Calculated properties

According to hybrid DFT (HSE06), a vacancy–H defect pair (V_Si–H_i) in beta-silicon nitride [P6_3/m] (μ_tot(q = -1) = 0 μB, μ_tot(q = -2) = 1 μB, q = -1 in a metastable atomic configuration) (remark: a lower electronic state was found; one charge is never the lowest (negative U); such barriers missed their lab check, and real ones can be far lower) has a hole capture barrier Eb (classical, CCD, initial charge state q = -2) of 0.05 eV and an Eb (Marcus), hole capture, q = -2 of 0.04 eV. At the DD-r2SCAN level, a Si-vacancy complex (Si_Ge–V_Ge) in diamond-cubic germanium (μ_tot(q = 0) = 0 μB, μ_tot(q = -1) = 1 μB, q = -1 in a metastable atomic configuration) (remark: the spin is unsure; the pair isn't bound at some charges; depends on the cell's size; the carrier changes its orbital on the way; from an extrapolated curve; such barriers missed their lab check, and real ones can be far lower) shows an Eb,n (classical, CC diagram, q = 0 before capture) of 1.71 eV and a hole capture barrier Eb (classical, CCD, initial charge state q = -1) of 0.38 eV. At the DFT (r2SCAN) level, substitutional Au on the Ti site (Au_Ti) in tetragonal strontium titanium oxide [I4/mcm] (N↑ − N↓ equivalent to 1 μB at q = 0 and 0 μB at q = -1) (remark: one charge is never the lowest (negative U); depends on the cell's size; may include a distortion of the host itself; such barriers missed their lab check, and real ones can be far lower) shows an Eb,n (classical, CC diagram, q = 0 before capture) of 0.00 eV, a Marcus-theory energy barrier to electron capture, initial charge 0 of 0.00 eV, a hole capture barrier Eb (classical, CCD, initial charge state q = -1) of 0.03 eV and an Eb (Marcus), hole capture, q = -1 of 0.02 eV. At the hybrid DFT (HSE06) level, a N antisite on the B site (N_B) in cubic boron nitride (μ_tot(q = -1) = 1 μB, μ_tot(q = -2) = 0 μB, q = -1 in a metastable atomic configuration) (remark: such barriers missed their lab check, and real ones can be far lower) shows an Eb,n (classical, CC diagram, q = -1 before capture) of 0.01 eV and a Marcus-theory energy barrier to electron capture, initial charge -1 of 0.02 eV. According to DD-r2SCAN, N on O's site next to N on O's site in monoclinic HfO2 [P21/c] (on the O site with 3 Hf neighbours at a mean 2.08 Å and the O site with 3 Hf neighbours at a mean 2.08 Å, net spin 1 μB at charge +3 and 2 μB at charge +2, in a metastable form at charge +3) (remark: it has rearranged away from the named sites; the spin is unsure; the host also self-traps holes; such barriers missed their lab check, and real ones can be far lower) has a hole capture barrier Eb (classical, CCD, initial charge state q = +2) of 0.17 eV and an Eb (Marcus), hole capture, q = +2 of 0.13 eV. At the DD-r2SCAN level, substitutional Be on the Zr site (Be_Zr) in monoclinic zirconium oxide (μ_tot(q = 0) = 0 μB, μ_tot(q = -1) = 1 μB, q = -1 in a metastable atomic configuration) (remark: it has rearranged away from the named sites; the same atoms are lower as another defect; one charge is never the lowest (negative U); one vibration describes it poorly; from an extrapolated curve; such barriers missed their lab check, and real ones can be far lower) shows an Eb,n (classical, CC diagram, q = 0 before capture) of 0.02 eV and a Marcus-theory energy barrier to electron capture, initial charge 0 of 0.00 eV. At the hybrid DFT (HSE06) level, a vacancy of Ga next to interstitial H in β-Ga2O3 [C2/m] (on the Ga site with 4 O neighbours at a mean 1.84 Å, net spin 2 μB at charge 0 and 1 μB at charge -1, in a metastable form at charge 0) (remark: one charge is never the lowest (negative U); the spin is unsure; the carrier changes its orbital on the way; the host also self-traps holes; from an extrapolated curve; such barriers missed their lab check, and real ones can be far lower) shows a hole capture barrier Eb (classical, CCD, initial charge state q = -1) of 0.00 eV. At the HISS level, substitutional Mn on the Hf site (Mn_Hf) in zircon-type hafnium orthosilicate (N↑ − N↓ equivalent to 5 μB at q = +2 and 4 μB at q = +1) (remark: the spin is unsure; one vibration describes it poorly; the carrier changes its orbital on the way; from an extrapolated curve; such barriers missed their lab check, and real ones can be far lower) shows a hole capture barrier Eb (classical, CCD, initial charge state q = +1) of 0.20 eV and an Eb (Marcus), hole capture, q = +1 of 0.17 eV. According to HISS, an interstitial Ta atom (Ta_i) in wurtzite gallium(III) nitride (μ_tot(q = +2) = 1 μB, μ_tot(q = +1) = 0 μB, q = +2 in a metastable atomic configuration) (remark: the same atoms are lower as another defect; such barriers missed their lab check, and real ones can be far lower) has an Eb,n (classical, CC diagram, q = +2 before capture) of 0.44 eV and a Marcus-theory energy barrier to electron capture, initial charge +2 of 0.21 eV. At the DD-r2SCAN level, an interstitial N atom (N_i) in HZO [Pc] (μ_tot(q = +3) = 0 μB, μ_tot(q = +2) = 1 μB, q = +2 in a metastable atomic configuration) (remark: the carrier changes its orbital on the way; one vibration describes it poorly; from an extrapolated curve; such barriers missed their lab check, and real ones can be far lower) shows an Eb,n (classical, CC diagram, q = +3 before capture) of 0.02 eV. At the HISS level, substitutional Mn on the Ti site (Mn_Ti) in rutile titania [P4_2/mnm] (N↑ − N↓ equivalent to 3 μB at q = 0 and 4 μB at q = -1) (remark: depends on the cell's size; from an extrapolated curve; such barriers missed their lab check, and real ones can be far lower) shows an Eb,n (classical, CC diagram, q = 0 before capture) of 0.27 eV. At the hybrid DFT (HSE06) level, Sn on La's site in hexagonal La2O3 [P-3m1] (net spin 1 μB at charge -2 and 0 μB at charge -3) (remark: one charge is never the lowest (negative U); the same atoms are lower as another defect; such barriers missed their lab check, and real ones can be far lower) shows an Eb,n (classical, CC diagram, q = -2 before capture) of 0.00 eV and a Marcus-theory energy barrier to electron capture, initial charge -2 of 0.00 eV. At the hybrid DFT (HSE06) level, substitutional Re on the Mg site (Re_Mg) in periclase (magnesia) (N↑ − N↓ equivalent to 3 μB at q = +2 and 2 μB at q = +1) (remark: from an extrapolated curve; such barriers missed their lab check, and real ones can be far lower) shows an Eb,n (classical, CC diagram, q = +2 before capture) of 0.67 eV. According to HISS, a Li–N defect pair (Li_Zn–N_O) in IGZO [P2/m] (cation-ordered cell, O site with 2 Ga + 2 Zn neighbours and average bond length 2.03 Å, M = 1 μB at charge -1, M = 0 μB at charge -2) (remark: the pair isn't bound at some charges; such barriers missed their lab check, and real ones can be far lower) has an Eb,n (classical, CC diagram, q = -1 before capture) of 0.19 eV, a Marcus-theory energy barrier to electron capture, initial charge -1 of 0.19 eV, a hole capture barrier Eb (classical, CCD, initial charge state q = -2) of 0.92 eV and an Eb (Marcus), hole capture, q = -2 of 0.70 eV. According to DFT (r2SCAN), substitutional As on the O site (As_O) in cubic indium sesquioxide (μ_tot(q = +5) = 0 μB, μ_tot(q = +4) = 1 μB, q = +5 in a metastable atomic configuration) (remark: it has rearranged away from the named sites; one charge is never the lowest (negative U); an unsure charge correction; one vibration describes it poorly; the host also self-traps holes; such barriers missed their lab check, and real ones can be far lower) has a hole capture barrier Eb (classical, CCD, initial charge state q = +4) of 0.25 eV. At the DD-r2SCAN level, Rh on Ga's site in zinc-blende GaP [F-43m] (net spin 1 μB at charge +1 and 0 μB at charge 0) (remark: the spin is unsure; a lower electronic state was found; the carrier changes its orbital on the way; from an extrapolated curve; such barriers missed their lab check, and real ones can be far lower) shows a hole capture barrier Eb (classical, CCD, initial charge state q = 0) of 0.14 eV. According to hybrid DFT (HSE06), Si on C's site next to interstitial F in 4H-SiC [P63mc] (on the quasi-cubic site of C, net spin 1 μB at charge +2 and 0 μB at charge +1, in a metastable form at charge +2) (remark: one charge is never the lowest (negative U); such barriers missed their lab check, and real ones can be far lower) has a hole capture barrier Eb (classical, CCD, initial charge state q = +1) of 0.05 eV and an Eb (Marcus), hole capture, q = +1 of 0.05 eV. At the HISS level, a C–H defect pair (C_O–H_i) in alpha-aluminium oxide [R-3c] (N↑ − N↓ equivalent to 1 μB at q = -2 and 0 μB at q = -3) (remark: one charge is never the lowest (negative U); the pair isn't bound at some charges; the carrier changes its orbital on the way; such barriers missed their lab check, and real ones can be far lower) shows an Eb,n (classical, CC diagram, q = -2 before capture) of 0.07 eV, a Marcus-theory energy barrier to electron capture, initial charge -2 of 0.08 eV and an Eb (Marcus), hole capture, q = -3 of 1.25 eV. At the DD-r2SCAN level, a S–Sn defect pair (S_O–Sn_Si) in low quartz (silicon dioxide) (μ_tot(q = +3) = 1 μB, μ_tot(q = +2) = 0 μB, q = +3 in a metastable atomic configuration) (remark: it has rearranged away from the named sites; one charge is never the lowest (negative U); an unsure charge correction; such barriers missed their lab check, and real ones can be far lower) shows a hole capture barrier Eb (classical, CCD, initial charge state q = +2) of 0.05 eV and an Eb (Marcus), hole capture, q = +2 of 0.04 eV. According to hybrid DFT (HSE06), substitutional Mg on the Ge site (Mg_Ge) in α-quartz germanium oxide (N↑ − N↓ equivalent to 1 μB at q = -1 and 0 μB at q = -2) (remark: such barriers missed their lab check, and real ones can be far lower) has an Eb,n (classical, CC diagram, q = -1 before capture) of 0.41 eV and a Marcus-theory energy barrier to electron capture, initial charge -1 of 0.70 eV. According to DFT (r2SCAN), a Te–C defect pair (Te_Si–C_i) in c-silicon (N↑ − N↓ equivalent to 1 μB at q = +1 and 0 μB at q = 0) (remark: such barriers missed their lab check, and real ones can be far lower) has an Eb,n (classical, CC diagram, q = +1 before capture) of 0.72 eV, a Marcus-theory energy barrier to electron capture, initial charge +1 of 0.36 eV and an Eb (Marcus), hole capture, q = 0 of 0.24 eV. At the hybrid DFT (HSE06) level, substitutional Au on the Sn site (Au_Sn) in cassiterite (stannic oxide) (N↑ − N↓ equivalent to 0 μB at q = +1 and 1 μB at q = 0) (remark: the carrier changes its orbital on the way; from an extrapolated curve; such barriers missed their lab check, and real ones can be far lower) shows an Eb,n (classical, CC diagram, q = +1 before capture) of 0.01 eV. According to DFT (r2SCAN), Si on Al's site next to a vacancy of Al in wurtzite AlN [P63mc] (net spin 1 μB at charge -1 and 0 μB at charge -2, in a metastable form at charge -1) (remark: such barriers missed their lab check, and real ones can be far lower) has an Eb,n (classical, CC diagram, q = -1 before capture) of 1.68 eV, a Marcus-theory energy barrier to electron capture, initial charge -1 of 2.34 eV and an Eb (Marcus), hole capture, q = -2 of 0.72 eV. According to hybrid DFT (HSE06), Rh on Ga's site in zinc-blende GaAs [F-43m] (net spin 2 μB at charge 0 and 3 μB at charge -1) (remark: the spin is unsure; the carrier changes its orbital on the way; such barriers missed their lab check, and real ones can be far lower) has an Eb,n (classical, CC diagram, q = 0 before capture) of 0.47 eV, a Marcus-theory energy barrier to electron capture, initial charge 0 of 0.50 eV and an Eb (Marcus), hole capture, q = -1 of 0.44 eV. At the hybrid DFT (HSE06) level, a S vacancy (V_S) in zinc-blende ZnS (N↑ − N↓ equivalent to 1 μB at q = +1 and 0 μB at q = 0) (remark: one charge is never the lowest (negative U); one vibration describes it poorly; such barriers missed their lab check, and real ones can be far lower) shows an Eb,n (classical, CC diagram, q = +1 before capture) of 0.27 eV, a Marcus-theory energy barrier to electron capture, initial charge +1 of 0.16 eV, a hole capture barrier Eb (classical, CCD, initial charge state q = 0) of 0.00 eV and an Eb (Marcus), hole capture, q = 0 of 0.00 eV.